We ran r²SCAN+rVV10 on an N atom (in N2, which has no bond to the surface; bonded to N; accepting an H bond from O; one of 2 alike) of reacted N2O (split into N2 (with no bond to the surface) and O (on Si)) on Si0.5Ge0.5(100), with OH on each dimer's Si and H on its Ge, on alternate sides of the row (coverage 0.82 per nm²) (remark: one random arrangement of the alloy; other products may be lower) and found that its bond length N-N is 1.09 Å, its hydrogen-bond length from H to its acceptor (accepted from O) is 2.19 Å and its height above the adsorbate-free surface's top heavy atom is 1.1 Å.
When an Al dopant on a Ga site neighboring a N interstitial in GaN (C1-symmetric defect with net charge +2) is calculated with r²SCAN, the bond length N-N (at the defect, 72-site cell, one k-point) is 1.184 Å, the mean distance from Al to 4 N neighbours (for the defect's Al, 72-site cell, one k-point) is 1.864 Å and the net spin moment is 1 μB.